Calculated properties

| Crystal | Symmetry | Case | Theory | Remark | Result |
|---|---|---|---|---|---|
| orthorhombic Zr3Ge2SiN8 | No. 44 | point defect In(Zr) (6-fold site), 1 in 6 | PBEsol | doubtful | total spin moment m_s of the cell 0.473 μB; maximum atom-resolved spin moment 0.080 μB |
| rhombohedral Al3GaIn2N6 | No. 146 | point defect V(In)⁰ (site 1 of 2), 48-atom cell | r2SCAN+rVV10 | - | total spin moment m_s of the cell 3 μB; maximum atom-resolved spin moment 0.558 μB |
| ScBi3O6 | P21/c | Hf substituting for Bi (6-fold site), 1 in 12 | r2SCAN | - | total spin moment m_s of the cell 1 μB; maximum atom-resolved spin moment 0.225 μB |
| Gd2Ti2O7 | Fd-3m | Ta substituting for Ti, 1 in 8 | PBEsol | doubtful | total spin moment m_s of the cell 55.21 μB; maximum atom-resolved spin moment 6.813 μB |
| rhombohedral Al2Ga5P4As3 | No. 160 | point defect Ge(Al) (next to 1 As and 3 P), 1 in 6 | r2SCAN+D3(BJ)-ATM | doubtful | total spin moment m_s of the cell 0.250 μB; maximum atom-resolved spin moment 0.039 μB |
| CsCl-type cobalt monosilicide | No. 221 | point defect Nb(Co), 12.5% Nb | HSE06 | doubtful | total spin moment m_s of the cell 5.108 μB; maximum atom-resolved spin moment 1.157 μB |
| trigonal magnesium diiodide | No. 156 | point defect S(I) (site 3 of 6), 1 in 24 | SCAN+rVV10 | - | total spin moment m_s of the cell 1 μB; maximum atom-resolved spin moment 0.451 μB |
| trigonal Ga4PAs3 | No. 156 | point defect P(Ga)⁰ (site 7 of 8), 48-atom cell | PBEsol | doubtful | total spin moment m_s of the cell 0.143 μB; maximum atom-resolved spin moment 0.021 μB |
| K5AuBi2 | R-3m | neutral K vacancy (next to 6 Bi and 8 K), 32-atom cell | r2SCAN | doubtful | total spin moment m_s of the cell 0.997 μB |
| tetragonal BiNiY | No. 119 | point defect Y(Bi)⁰, under +2% of biaxial strain in the (001) plane, 24-atom cell | PBEsol | doubtful: the moment doesn't fit the electron count, so bands are partly filled on this k-mesh | total spin moment m_s of the cell 0.660 μB; maximum atom-resolved spin moment 0.117 μB |
| CsScS2 | R-3m | Pb substituting for Sc, 1 in 7 | PBEsol | doubtful: the moment doesn't fit the electron count, so bands are partly filled on this k-mesh | total spin moment m_s of the cell 0.877 μB; maximum atom-resolved spin moment 0.124 μB |
| cubic K4H3F | No. 221 | point defect O(F), 1 in 4 | r2SCAN | - | total spin moment m_s of the cell 0.999 μB; maximum atom-resolved spin moment 0.588 μB |
| trigonal MoWSSe2Te | No. 156 | point defect Sb(Se) (site 2 of 4), 1 in 12 | r2SCAN+D3(BJ) | doubtful | total spin moment m_s of the cell 0.112 μB; maximum atom-resolved spin moment 0.017 μB |
| monoclinic Co3MnMgO8 | No. 5 | point defect Mn(i)⁰, 26-atom cell | N12 | doubtful: the moment doesn't fit the electron count, so bands are partly filled on this k-mesh | total spin moment m_s of the cell 10.87 μB; maximum atom-resolved spin moment 3.425 μB |
| Mg3Zn5S5Se3 | Pm | As substituting for Se (site 3 of 3), 1 in 6 | r2SCAN | doubtful: the moment doesn't fit the electron count, so bands are partly filled on this k-mesh | total spin moment m_s of the cell 0.778 μB; maximum atom-resolved spin moment 0.237 μB |
| triclinic K3H2GeNO3 | No. 2 | point defect V(N)⁰, 40-atom cell | BEEF-vdW | - | total spin moment m_s of the cell 0.926 μB; maximum atom-resolved spin moment 0.044 μB |